Ba1 Bi2 O6 in #162 was studied in DFT-PBEsol, where its formation energy from the elements equals -1.43 eV/atom.